[DFT (r2SCAN)] KDy(SO4)2·H2O (P21/c): E_form = -2.04 eV per atom